{"compound": "Ba4PbSeI2", "space_group": "P2/m", "system": "-4.5% biaxial strain in the (001) plane", "method": "r2SCAN", "reflectance (589 nm) [%]": 22.40, "real part of the complex refractive index at 589 nm": 2.421, "extinction coefficient at 589 nm": 0.880, "real part of the complex refractive index at 193 nm": 1.867, "extinction coefficient at 193 nm": 1.444}
{"compound": "RuNiPtAl", "space_group": "F-43m", "method": "r²SCAN+SOC", "mean density of states in a window of roughly ±0.2 eV centred on EF [states/eV per atom]": 1.389}
{"compound": "Fe2PdAl2B2", "space_group": "Cmmm", "system": "-2.4% biaxial strain in the (001) plane, other dimensions held", "method": "HISS", "magnetic moment [μ_B/atom]": 0.57}
{"compound": "InGa6P3Sb4", "space_group": "R3m", "method": "PET-OMat-S (machine-learned potential)", "K0 [GPa]": 50}
{"compound": "PuPd3C", "space_group": "Pm-3m", "method": "PBEsol", "average volume per atom [A^3/atom]": 15.5}
{"compound": "In2AsP", "space_group": "P4/mmm", "system": "+1.5% shear strain between [001] and [110]", "method": "r2SCAN", "remark": "doubtful: the k-mesh, or the interpolation on it, may be too coarse", "E(ε) − E(0) [meV atom⁻¹]": 0.194, "shearing stress [GPa]": 0.288}
{"compound": "LiNbIrAl", "space_group": "P-42m", "system": "under biaxial strain of -0.8% in the (100) plane", "method": "HSE06", "mean density of states in a window of roughly ±0.4 eV centred on EF [states/eV per atom]": 0.114, "E(ε) − E(0) [meV atom⁻¹]": 1.621, "⟨σ∥⟩ (tension positive) [GPa]": -2.240}
{"compound": "titanium monosilicide", "space_group": "Cmmm", "system": "+0.5% uniaxial deformation along [001]", "method": "PBEsol", "mean density of states in a window of roughly ±0.2 eV centred on EF [states/eV per atom]": 0.536, "mean Fermi speed [10⁵ m/s]": 4.365, "E(ε) − E(0) [meV atom⁻¹]": 0.197, "σ (uniaxial, tension positive) [GPa]": 0.908}
{"compound": "SnCd4SeTe4", "space_group": "I4/mmm", "method": "r2SCAN", "E_form [eV/atom]": -0.41}
{"compound": "In2GaAl2Sb5", "space_group": "I-4m2", "method": "r2SCAN", "K0 [GPa]": 50}
{"compound": "MgCo4In3", "space_group": "P4/mmm", "method": "HSE06", "elastic tensor component C33 [GPa]": 239.5, "elastic tensor component C44 [GPa]": 102.3, "Voigt-Reuss-Hill Poisson ratio ν_VRH": 0.244, "polycrystalline P-wave velocity [km/s]": 5.447, "transverse sound velocity vt of the polycrystalline aggregate [km/s]": 3.169, "Debye temperature ΘD from the average sound velocity [K]": 432.3}
{"compound": "Zn3WN4", "space_group": "I-42m", "method": "MACE-MPA-0 (machine-learned potential)", "modulus of rigidity (Hill average) [GPa]": 59.00, "modulus of elasticity (Hill average) [GPa]": 154.6, "elastic tensor component C11 [GPa]": 186.2, "elastic tensor component C12 [GPa]": 108.6, "elastic tensor component C13 [GPa]": 112.4, "elastic tensor component C33 [GPa]": 184.7}
{"compound": "alpha-carbon monoxide", "space_group": "P213", "system": "-2.4% uniaxial deformation along [001]", "method": "DD-RSH-CAM", "remark": "doubtful: the cells may differ in a second way, such as a distortion that only some of them made, so their differences needn't come from the stated change", "calculated band gap Eg [eV]": 12.92}
{"compound": "MoRuIrO6", "space_group": "P3m1", "system": "(0001) biaxial strain, ε∥ = -3.6%, ε⊥ = 0", "method": "PBEsol", "average nearest-neighbour interatomic distance [angstrom]": 2.042, "shortest Mo–neighbor distance in the first coordination shell [angstrom]": 2.050, "maximum first-shell Mo–neighbour separation r_max [angstrom]": 2.115}
{"compound": "NbPtAg3Pd", "space_group": "Pm", "system": "ordered Amm2 structure", "method": "r²SCAN-L", "remark": "doubtful: it includes the strain energy of another functional's geometry", "energy difference ΔE with respect to the Pm ordered configuration [meV atom⁻¹]": -5.423}
{"compound": "Pt2NiPdSe8", "space_group": "P-1", "system": "on the lattice of Pt2NiPdS8", "method": "rVV10", "mean density of states in a window of roughly ±0.4 eV centred on EF [states/eV per atom]": 0.411}